DFT results

According to r2SCAN+rVV10, TaS2 (space group Fmm2, No. 42) has a magnetic moment per atom of 0.23 Bohr magnetons per atom.

At the DFT (r2SCAN) level, MoMn4Zn (space group F-43m, No. 216) shows a magnetic moment per atom of 0.00 Bohr magnetons per atom.

According to r2SCAN+U, Na2Co(CO3)2 (space group P-1, No. 2) has a magnetic moment per atom of 0.00 Bohr magnetons per atom.

According to DFT (r2SCAN), FrReF6 (space group R-3m, No. 166) has a magnetic moment per atom of 0.25 Bohr magnetons per atom.

According to DFT (r2SCAN), SrTi2Bi2O (space group P4/mmm, No. 123) has a magnetic moment per atom of 0.00 Bohr magnetons per atom.

At the r2SCAN+U level, LiVHP3O10 (space group P2/c) shows a magnetic moment per atom of 0.12 Bohr magnetons per atom.

According to DFT (r2SCAN), Cs3Rb2PuF9 (space group P-3m1, No. 164) has a magnetic moment per atom of 0.27 Bohr magnetons per atom.

At the r2SCAN+U+rVV10 level, C4H6MnO6 (space group P212121) shows a magnetic moment per atom of 0.00 Bohr magnetons per atom.

According to r2SCAN+U, Ca2MnO4 (space group Cmce, No. 64) has a magnetic moment per atom of 0.00 Bohr magnetons per atom.

At the DFT (r2SCAN) level, K4NaCu3F12 (space group Im-3m, No. 229) shows a magnetic moment per atom of 0.00 Bohr magnetons per atom.

According to r2SCAN+U, CuNiO2 (space group C2/m) has a magnetic moment per atom of 0.00 Bohr magnetons per atom.

At the DFT (r2SCAN) level, LaMn9Si4 (space group I4/mcm, No. 140) shows a magnetic moment per atom of 0.00 Bohr magnetons per atom.

According to DFT (r2SCAN), MnFe2Co (space group I4/mmm, No. 139) has a magnetic moment per atom of 0.69 Bohr magnetons per atom.

According to r2SCAN+rVV10, Na4YNp3Se8 (space group R-3m) has a magnetic moment per atom of 0.75 Bohr magnetons per atom.

At the DFT (r2SCAN) level, Co7Pt6 (space group R-3m, No. 166) shows a magnetic moment per atom of 1.24 Bohr magnetons per atom.

According to DFT (r2SCAN), La4Co3Ge8 (space group Pmm2) has a magnetic moment per atom of 0.00 Bohr magnetons per atom.

At the r2SCAN+U+rVV10 level, Ag2MnCl4 (space group I-42m, No. 121) shows a magnetic moment per atom of 0.00 Bohr magnetons per atom.

At the DFT (r2SCAN) level, Cr3Mn (space group P4/mmm) shows a magnetic moment per atom of 0.23 Bohr magnetons per atom.

According to DFT (r2SCAN), EuZr(AsO4)2 (space group C2/m, No. 12) has a magnetic moment per atom of 0.00 Bohr magnetons per atom.

According to DFT (r2SCAN), ordered Hf0.5Ti2.5In2 (space group P4/mmm, No. 123) has a magnetic moment per atom of 0.00 Bohr magnetons per atom.

According to DFT (r2SCAN), PbCrIO6 (space group P312, No. 149) has a magnetic moment per atom of 0.00 Bohr magnetons per atom.

At the DFT (r2SCAN) level, Ce3Rh2Ge2 (space group Pbcm, No. 57) shows a magnetic moment per atom of 0.00 Bohr magnetons per atom.

According to r2SCAN+U, K2FeO4 (space group Pnma, No. 62) has a magnetic moment per atom of 0.00 Bohr magnetons per atom.

At the DFT (r2SCAN) level, La4RhGa (space group C2/c) shows a magnetic moment per atom of 0.05 Bohr magnetons per atom.

According to r2SCAN+U, Fr2CrH4F10 (space group P21/c) has a magnetic moment per atom of 0.12 Bohr magnetons per atom.

According to r2SCAN+rVV10, Na2CeHfSe4 (space group P2/m) has a magnetic moment per atom of 0.00 Bohr magnetons per atom.

At the DFT (r2SCAN) level, GdPdH4 (space group Cmcm) shows a magnetic moment per atom of 0.00 Bohr magnetons per atom.

According to DFT (r2SCAN), Na2AgCaF6 (space group P1) has a magnetic moment per atom of 0.10 Bohr magnetons per atom.

At the r2SCAN+rVV10 level, Ba2Ag2US5 (space group C2/m, No. 12) shows a magnetic moment per atom of 0.20 Bohr magnetons per atom.

At the r2SCAN+U level, KAgNpBr6 (space group P-31c) shows a magnetic moment per atom of 0.33 Bohr magnetons per atom.

According to DFT (r2SCAN), Mo2Fe5AlB2 (space group P4/mbm) has a magnetic moment per atom of 0.00 Bohr magnetons per atom.

At the DFT (r2SCAN) level, VPt12Sn3 (space group P4/mmm, No. 123) shows a magnetic moment per atom of 0.08 Bohr magnetons per atom.